a-In–Ga–Zn–O with cation ratio In:Ga:Zn = 3:2:1, In atom (bonded to 5 O; 3.50 Å from the defect) at an O vacancy (charge +2; the missing O was bonded to 1 In and 2 Ga; nearest metals Ga at 1.7 Å, In at 2.3 Å, Ga at 2.9 Å, Ga at 3.0 Å and In at 3.5 Å) by HSE06 on r²SCAN geometries (remark: such values missed their lab check, which had only other elements; a learned potential made the glass) → quadrupole coupling C_Q of ¹¹⁵In -93 MHz
amorphous In-Zn oxide (In:Zn = 1:1), In atom (bonded to 5 O at 2.10 to 2.22 Å) (the higher in coupling of 2 such), defect-free, quenched sample 7 by r²SCAN with semicore states (remark: such values missed their lab check, which had only other elements; a learned potential made the glass) → quadrupole coupling C_Q of ¹¹⁵In 261 MHz
amorphous In-Ga-Zn oxide (In:Ga:Zn = 10:1:1), In atom (neighbours O at 2.03, 2.08, 2.10 and 2.12 Å; nearest metal In at 3.22 Å; 2.25 Å from the defect) at an O vacancy (charge +2; the missing O was bonded to 4 In; nearest metals In at 2.2 Å, In at 2.4 Å, In at 2.7 Å, In at 2.8 Å and In at 3.5 Å) by DFT (r2SCAN) (remark: such values missed their lab check, which had only other elements; a learned potential made the glass) → quadrupole coupling C_Q of ¹¹⁵In 422 MHz, field-gradient asymmetry η 0.74
a-In–Ga–Zn–O with cation ratio In:Ga:Zn = 3:1:1, In atom (bonded to 5 O; 3.24 Å from the defect) at an O vacancy holding one H (charge +1; as H on metal; the missing O was bonded to 2 In and 1 Ga; nearest metals Ga at 1.8 Å, In at 2.1 Å, In at 2.6 Å, In at 3.2 Å and In at 3.7 Å) by LAK on r²SCAN geometries (remark: such values missed their lab check, which had only other elements; a learned potential made the glass) → quadrupole coupling C_Q of ¹¹⁵In -160 MHz
amorphous In-Ga oxide (In:Ga = 2:1), In atom (bonded to 6 O at 2.06 to 2.46 Å), defect-free, quenched sample 7 by LAK on r²SCAN geometries (remark: such values missed their lab check, which had only other elements; a learned potential made the glass; the sign means little, as η is near 1) → quadrupole coupling C_Q of ¹¹⁵In -209 MHz
indium zinc oxide (amorphous, 5 In per 1 Zn), In atom (bonded to 5 O; 3.64 Å from the defect) at an O vacancy holding one H (charge -1; as H on metal; the missing O was bonded to 3 In; nearest metals In at 1.8 Å, In at 2.1 Å, In at 2.4 Å, In at 3.4 Å and In at 3.6 Å) by HSE06 on r²SCAN geometries (remark: such values missed their lab check, which had only other elements; a learned potential made the glass; it may ionize in a larger cell; metals trap two of the electrons, and in HSE06 such forms are almost never as stable as charge +1; the sign means little, as η is near 1) → quadrupole coupling C_Q of ¹¹⁵In -160 MHz
indium zinc oxide (amorphous, 2 In per 1 Zn), In atom (bonded to 5 O; to 6 O without the defect; 2.61 Å from the defect) at an O vacancy (charge +2; the missing O was bonded to 3 In and 1 Zn; nearest metals In at 2.3 Å, In at 2.3 Å, In at 2.6 Å, Zn at 2.7 Å and In at 3.3 Å) by HSE06 on r²SCAN geometries (remark: such values missed their lab check, which had only other elements; a learned potential made the glass; includes a lasting rearrangement of the glass) → quadrupole coupling C_Q of ¹¹⁵In 305 MHz
a-In–Ga–Zn–O with cation ratio In:Ga:Zn = 3:1:2, In atom (bonded to 5 O; to 6 O without the defect; 2.29 Å from the defect) at an O vacancy holding one H (charge +1; as H on metal; the missing O was bonded to 3 In and 1 Ga; nearest metals Ga at 1.9 Å, In at 2.2 Å, In at 2.3 Å, In at 2.7 Å and Zn at 3.0 Å) by HSE06 on r²SCAN geometries (remark: such values missed their lab check, which had only other elements; a learned potential made the glass) → quadrupole coupling C_Q of ¹¹⁵In 96 MHz
a-In–Ga–Zn–O with cation ratio In:Ga:Zn = 1:1:4, In atom (bonded to 4 O; 3.63 Å from the defect) at an O vacancy (charge +2; the missing O was bonded to 1 In, 1 Ga and 2 Zn; nearest metals Zn at 2.6 Å, In at 2.6 Å, Ga at 2.7 Å, Zn at 2.8 Å and Ga at 3.2 Å) by HSE06 on r²SCAN geometries (remark: such values missed their lab check, which had only other elements; a learned potential made the glass) → quadrupole coupling C_Q of ¹¹⁵In 251 MHz
a-In–Ga–Zn–O with cation ratio In:Ga:Zn = 1:4:1, In atom (bonded to 5 O at 2.00 to 2.24 Å), pristine structure from quench run 7 by r²SCAN with semicore states (remark: such values missed their lab check, which had only other elements; a learned potential made the glass) → quadrupole coupling C_Q of ¹¹⁵In 146 MHz
a-In–Ga–Zn–O with cation ratio In:Ga:Zn = 4:1:1, In atom (with a share of the trapped electrons; neighbours O at 2.19, 2.21, 2.24, 2.30 and 2.42 Å; nearest metal In at 2.86 Å; 2.58 Å from the defect) at an O vacancy holding one H (charge -1; as H on metal; the missing O was bonded to 3 In; nearest metals In at 1.4 Å, In at 2.2 Å, In at 2.6 Å, In at 3.6 Å and Ga at 3.8 Å) by LAK on r²SCAN geometries (remark: such values missed their lab check, which had only other elements; a learned potential made the glass; metals trap two of the electrons, and in HSE06 such forms are almost never as stable as charge +1; includes a lasting rearrangement of the glass; the sign means little, as η is near 1) → quadrupole coupling C_Q of ¹¹⁵In 232 MHz, field-gradient asymmetry η 0.93
a-In–Ga–Zn–O with cation ratio In:Ga:Zn = 5:1:6, In atom (with a share of the trapped electrons; neighbours O at 2.10, 2.29 and 2.31 Å; nearest metal In at 3.26 Å; 1.68 Å from the defect) at an O vacancy with one H 3.2 Å away (charge -1; as H on metal; the missing O was bonded to 1 In, 1 Ga and 1 Zn; the metals nearest to the vacant site are In at 1.7 Å, In at 2.0 Å, In at 2.3 Å, Zn at 2.3 Å and Zn at 3.7 Å) by LAK on r²SCAN geometries (remark: such values missed their lab check, which had only other elements; a learned potential made the glass; the structure isn't a minimum in HSE06; metals trap two of the electrons, and in HSE06 such forms are almost never as stable as charge +1) → quadrupole coupling C_Q of ¹¹⁵In -272 MHz, field-gradient asymmetry η 0.73
indium gallium oxide (amorphous, 3 In per 1 Ga), In atom (bonded to 6 O; 2.61 Å from the defect) at interstitial H (charge +1; as a hydroxyl; nearest metals Ga at 2.4 Å, In at 2.6 Å, In at 2.7 Å, In at 2.9 Å and In at 3.1 Å) by DFT (r2SCAN) (remark: such values missed their lab check, which had only other elements; a learned potential made the glass) → quadrupole coupling C_Q of ¹¹⁵In 71 MHz, field-gradient asymmetry η 0.61
a-In–Ga–Zn–O with cation ratio In:Ga:Zn = 1:2:1, In atom (bonded to 5 O and 1 H; to 6 O without the defect; 1.80 Å from the defect) at an O vacancy holding two H (charge 0; as two H on metals; the missing O was bonded to 2 In, 1 Ga and 1 Zn; nearest metals Zn at 2.1 Å, In at 2.2 Å, Ga at 2.3 Å, In at 2.4 Å and In at 3.3 Å) by HSE06 on r²SCAN geometries (remark: such values missed their lab check, which had only other elements; a learned potential made the glass) → quadrupole coupling C_Q of ¹¹⁵In 64 MHz
a-In–Ga–Zn–O with cation ratio In:Ga:Zn = 2:1:3, In atom (bonded to 6 O; 3.96 Å from the defect) at an O vacancy holding one H (charge +1; as H on metal; the missing O was bonded to 1 Ga and 3 Zn; nearest metals Zn at 1.8 Å, Zn at 2.0 Å, Zn at 2.3 Å, Ga at 2.9 Å and Zn at 3.4 Å) by DFT (r2SCAN) (remark: such values missed their lab check, which had only other elements; a learned potential made the glass) → quadrupole coupling C_Q of ¹¹⁵In 175 MHz, field-gradient asymmetry η 0.76
indium gallium oxide (amorphous, 1 In per 1 Ga), In atom (bonded to 5 O; to 6 O without the defect; 3.05 Å from the defect) at an O vacancy with one H 3.2 Å away (charge -1; as H on metal; the missing O was bonded to 3 In and 1 Ga; the metals nearest to the vacant site are Ga at 1.7 Å, In at 1.8 Å, In at 2.5 Å, Ga at 3.6 Å and Ga at 3.7 Å) by HSE06 on r²SCAN geometries (remark: such values missed their lab check, which had only other elements; a learned potential made the glass; metals trap two of the electrons, and in HSE06 such forms are almost never as stable as charge +1) → quadrupole coupling C_Q of ¹¹⁵In -186 MHz
amorphous In-Zn oxide (In:Zn = 1:5), In atom (bonded to 5 O; to 4 O without the defect; 2.91 Å from the defect) at interstitial H (charge -1; as a hydroxyl; nearest metals Zn at 2.4 Å, Zn at 2.4 Å, In at 2.6 Å, Zn at 2.7 Å and In at 2.9 Å) by LAK on r²SCAN geometries (remark: such values missed their lab check, which had only other elements; a learned potential made the glass; it may ionize in a larger cell; metals trap two of the electrons, and in HSE06 such forms are almost never as stable as charge +1; the sign means little, as η is near 1) → quadrupole coupling C_Q of ¹¹⁵In 244 MHz
a-In–Ga–Zn–O with cation ratio In:Ga:Zn = 2:1:2, In atom (bonded to 5 O; 3.85 Å from the defect) (the higher in coupling of 2 such) at an O vacancy holding one H (charge +1; as H on metal; the missing O was bonded to 2 In and 1 Ga; nearest metals In at 2.0 Å, Ga at 2.0 Å, In at 2.1 Å, Ga at 3.2 Å and Zn at 3.6 Å) by HSE06 on r²SCAN geometries (remark: such values missed their lab check, which had only other elements; a learned potential made the glass; includes a lasting rearrangement of the glass) → quadrupole coupling C_Q of ¹¹⁵In -157 MHz
indium zinc oxide (amorphous, 1 In per 2 Zn), In atom (bonded to 5 O; to 6 O without the defect; 2.27 Å from the defect) at an O vacancy (charge 0; the missing O was bonded to 2 In and 2 Zn; nearest metals Zn at 1.5 Å, Zn at 1.6 Å, In at 2.3 Å, In at 2.6 Å and Zn at 2.9 Å) by HSE06 on r²SCAN geometries (remark: such values missed their lab check, which had only other elements; a learned potential made the glass) → quadrupole coupling C_Q of ¹¹⁵In -146 MHz
a-In–Ga–Zn–O with cation ratio In:Ga:Zn = 2:3:1, In atom (bonded to 6 O; 2.77 Å from the defect) at interstitial H (charge -1; as a hydroxyl; nearest metals Ga at 2.3 Å, Ga at 2.4 Å, In at 2.7 Å, In at 2.8 Å and In at 3.0 Å) by HSE06 on r²SCAN geometries (remark: such values missed their lab check, which had only other elements; a learned potential made the glass; metals trap two of the electrons, and in HSE06 such forms are almost never as stable as charge +1; includes a lasting rearrangement of the glass) → quadrupole coupling C_Q of ¹¹⁵In -204 MHz
indium gallium oxide (amorphous, 1 In per 5 Ga), In atom (bonded to 4 O; 3.52 Å from the defect) at interstitial H (charge +1; as a hydroxyl; nearest metals Ga at 2.5 Å, Ga at 2.6 Å, In at 2.8 Å, Ga at 2.8 Å and Ga at 2.8 Å) by DFT (r2SCAN) (remark: such values missed their lab check, which had only other elements; a learned potential made the glass; includes a lasting rearrangement of the glass; the sign means little, as η is near 1) → quadrupole coupling C_Q of ¹¹⁵In 231 MHz, field-gradient asymmetry η 0.96
In$_2$O$_3$ in the amorphous state, In atom (bonded to 5 O; to 6 O without the defect; 2.95 Å from the defect) at interstitial H (charge -1; as a hydroxyl; nearest metals In at 2.5 Å, In at 2.6 Å, In at 2.7 Å, In at 2.9 Å and In at 3.0 Å) by HSE06 on r²SCAN geometries (remark: such values missed their lab check, which had only other elements; a learned potential made the glass; it may ionize in a larger cell; metals trap two of the electrons, and in HSE06 such forms are almost never as stable as charge +1) → quadrupole coupling C_Q of ¹¹⁵In 130 MHz
amorphous In-Ga-Zn oxide (In:Ga:Zn = 1:3:2), In atom (with a share of the trapped electrons; neighbours O at 2.15, 2.26, 2.30, 2.37 and 2.62 Å; nearest metal In at 2.90 Å; 2.84 Å from the defect) at interstitial H (charge -1; as a hydroxyl; nearest metals Zn at 2.6 Å, Zn at 2.7 Å, Ga at 2.7 Å, In at 2.8 Å and Ga at 2.9 Å) by LAK on r²SCAN geometries (remark: such values missed their lab check, which had only other elements; a learned potential made the glass; metals trap two of the electrons, and in HSE06 such forms are almost never as stable as charge +1) → quadrupole coupling C_Q of ¹¹⁵In -320 MHz, field-gradient asymmetry η 0.65